Computed values

According to r2SCAN+D3(BJ), gahnite (Al2O4Zn) has a calculated band-gap energy of 4.84 eV.
According to DFT-HSE06, Ag2BGaO4 (I-4) (+0.75% biaxial strain in the (001) plane) has a calculated minimum vertical band gap of 2.438 eV, an E(ε) − E(0) of 0.491 meV atom⁻¹ and a ⟨σ∥⟩ (tension positive) of 0.916 GPa.